DFT results

Task: estimate the r2SCAN+D3(BJ) result for Sn2S3Se [P-1] (-2.4% biaxial strain in the (001) plane) (remark: doubtful).
Answer: mean electron mass 0.36 m_e

Q: What does revPBE0 give for cubic AgSc$_{5}$S$_{8}$ [F-43m] ((111) in-plane biaxial strain of -1%)?
A: The calculated band gap is 3.15 eV.